{"formula": "C10H12N2O", "sg": "P-1", "xc": "r2SCAN+rVV10", "electric field gradient V_zz at O [×10²¹ V/m²]": -14.0, "electric field gradient asymmetry η at the oxygen nucleus": 0.33, "modulus of the oxygen nuclear quadrupole coupling e²Qq/h [MHz]": 8.68, "highest-frequency O NQR line [MHz]": 2.55}
{"formula": "MnNi2Zn2", "sg": "C2/m", "xc": "DFT-r2SCAN", "electric field gradient V_zz at Mn [×10²¹ V/m²]": 3.23, "electric field gradient asymmetry η at the manganese nucleus": 0.09, "modulus of the manganese nuclear quadrupole coupling e²Qq/h [MHz]": 25.7, "highest-frequency Mn NQR line [MHz]": 7.71, "electric field gradient V_zz at Ni [×10²¹ V/m²]": 0.82, "electric field gradient asymmetry η at the nickel nucleus": 0.62}
{"formula": "Fe5Co", "sg": "P-3m1", "xc": "DFT-r2SCAN", "electric field gradient V_zz at Co [×10²¹ V/m²]": 0.05, "electric field gradient asymmetry η at the cobalt nucleus": 0.00, "modulus of the cobalt nuclear quadrupole coupling e²Qq/h [MHz]": 0.493, "highest-frequency Co NQR line [MHz]": 0.106}
{"formula": "MoRu2", "sg": "P6_3/mmc", "xc": "DFT-r2SCAN", "electric field gradient V_zz at Mo [×10²¹ V/m²]": -3.60, "electric field gradient asymmetry η at the molybdenum nucleus": 0.00, "modulus of the molybdenum nuclear quadrupole coupling e²Qq/h [MHz]": 1.91, "highest-frequency Mo NQR line [MHz]": 0.574}
{"formula": "Pd8GaSi2", "sg": "C2/m", "xc": "DFT-r2SCAN", "electric field gradient V_zz at Ga [×10²¹ V/m²]": 4.55, "electric field gradient asymmetry η at the gallium nucleus": 0.27, "modulus of the gallium nuclear quadrupole coupling e²Qq/h [MHz]": 18.8, "highest-frequency Ga NQR line [MHz]": 9.52, "electric field gradient V_zz at Si [×10²¹ V/m²]": -0.74, "electric field gradient asymmetry η at the silicon nucleus": 0.71}
{"formula": "Ba6PtCuAu2", "sg": "R3", "xc": "DFT-r2SCAN", "electric field gradient V_zz at Cu [×10²¹ V/m²]": 0.05, "electric field gradient asymmetry η at the copper nucleus": 0.00, "modulus of the copper nuclear quadrupole coupling e²Qq/h [MHz]": 0.243, "highest-frequency Cu NQR line [MHz]": 0.122}
{"formula": "pyrochlore Lu2Ge2O7", "sg": "Fd-3m", "xc": "DFT-r2SCAN", "electric field gradient V_zz at Lu [×10²¹ V/m²]": -29.2, "electric field gradient asymmetry η at the lutetium nucleus": 0.00, "modulus of the lutetium nuclear quadrupole coupling e²Qq/h [MHz]": 2462, "highest-frequency Lu NQR line [MHz]": 528, "electric field gradient V_zz at Ge [×10²¹ V/m²]": 1.89, "electric field gradient asymmetry η at the germanium nucleus": 0.00}
{"formula": "CaLaRh4Sn2", "sg": "P-6m2", "xc": "DFT-r2SCAN", "electric field gradient V_zz at Ca [×10²¹ V/m²]": -2.84, "electric field gradient asymmetry η at the calcium nucleus": 0.00, "modulus of the calcium nuclear quadrupole coupling e²Qq/h [MHz]": 2.80, "highest-frequency Ca NQR line [MHz]": 0.601, "electric field gradient V_zz at La [×10²¹ V/m²]": -12.3, "electric field gradient asymmetry η at the lanthanum nucleus": 0.00}
{"formula": "Ca8Bi5I", "sg": "I-4", "xc": "r2SCAN+rVV10", "electric field gradient V_zz at I [×10²¹ V/m²]": -0.053, "electric field gradient asymmetry η at the iodine nucleus": 0.00, "modulus of the iodine nuclear quadrupole coupling e²Qq/h [MHz]": 0.887, "highest-frequency I NQR line [MHz]": 0.266}
{"formula": "ordered Zr2Ga2.5Al0.5", "sg": "P4/m", "xc": "DFT-r2SCAN", "electric field gradient V_zz at Zr [×10²¹ V/m²]": -4.29, "electric field gradient asymmetry η at the zirconium nucleus": 0.76, "modulus of the zirconium nuclear quadrupole coupling e²Qq/h [MHz]": 18.2, "highest-frequency Zr NQR line [MHz]": 5.02, "electric field gradient V_zz at Al [×10²¹ V/m²]": -2.60, "electric field gradient asymmetry η at the aluminum nucleus": 0.00}
{"formula": "ordered Mg0.8Zn0.2Cu", "sg": "P4/mmm", "xc": "DFT-r2SCAN", "electric field gradient V_zz at Zn [×10²¹ V/m²]": -0.03}
{"formula": "Y8C3OSe3", "sg": "R-3m", "xc": "DFT-r2SCAN", "electric field gradient V_zz at C [×10²¹ V/m²]": -0.39, "electric field gradient asymmetry η at the carbon nucleus": 0.52, "electric field gradient V_zz at O [×10²¹ V/m²]": -0.39, "electric field gradient asymmetry η at the oxygen nucleus": 0.00, "modulus of the oxygen nuclear quadrupole coupling e²Qq/h [MHz]": 0.239, "highest-frequency O NQR line [MHz]": 0.072}
{"formula": "LaCrRuP2", "sg": "I-4m2", "xc": "DFT-r2SCAN", "electric field gradient V_zz at La [×10²¹ V/m²]": -4.80, "electric field gradient asymmetry η at the lanthanum nucleus": 0.00, "modulus of the lanthanum nuclear quadrupole coupling e²Qq/h [MHz]": 23.9, "highest-frequency La NQR line [MHz]": 5.12, "electric field gradient V_zz at Cr [×10²¹ V/m²]": 2.36, "electric field gradient asymmetry η at the chromium nucleus": 0.00}
{"formula": "C4H10Cl2NOP", "sg": "P2_1/c", "xc": "r2SCAN+rVV10", "electric field gradient V_zz at N [×10²¹ V/m²]": -9.18, "electric field gradient asymmetry η at the nitrogen nucleus": 0.36, "modulus of the nitrogen nuclear quadrupole coupling e²Qq/h [MHz]": 4.54, "highest-frequency N NQR line [MHz]": 3.81}
{"formula": "SrGa2Si2O8", "sg": "P2_1/c", "xc": "DFT-r2SCAN", "electric field gradient V_zz at Sr [×10²¹ V/m²]": -4.32, "electric field gradient asymmetry η at the strontium nucleus": 0.97, "modulus of the strontium nuclear quadrupole coupling e²Qq/h [MHz]": 31.9, "highest-frequency Sr NQR line [MHz]": 4.88}
{"formula": "manganese chromate", "sg": "P2/c", "xc": "r2SCAN+U", "electric field gradient V_zz at Mn [×10²¹ V/m²]": 0.88, "electric field gradient asymmetry η at the manganese nucleus": 0.77, "modulus of the manganese nuclear quadrupole coupling e²Qq/h [MHz]": 7.04, "highest-frequency Mn NQR line [MHz]": 1.93, "electric field gradient V_zz at Cr [×10²¹ V/m²]": -5.84, "electric field gradient asymmetry η at the chromium nucleus": 0.37}